formula; space group; case; method; result
Sc2SeS; R-3m; -; r²SCAN; "300 K lattice-scattering resistivity in the basal plane 37.99 micro-ohm cm; c-axis resistivity due to electron-phonon scattering at 300 K 99.40 micro-ohm cm; λep 0.509; mean free path of electrons at 300 K 3.821 nm"
Nb3VAu4; I4/mmm; -; GGA-PBEsol; "excess enthalpy over a mechanical mixture of P4/mmm NbAu and P4/mmm VAu 14.45 meV per atom; Poisson's ratio (Voigt–Reuss–Hill average) 0.345; aggregate compressional wave velocity VP 4.466 km/s; polycrystalline transverse sound velocity 2.171 km/s; Debye temperature ΘD from the average sound velocity 285.4 K"
Na3PS4; Pmn21; on the lattice of Ag3PS4; HSE; lowest ω_opt(Γ) (< 0 if imaginary) 53.73 cm^-1
Sr2MnO3; Immm; -; PET-OMat-S (machine-learned potential); lowest ω_opt(Γ) (< 0 if imaginary) 113.7 cm^-1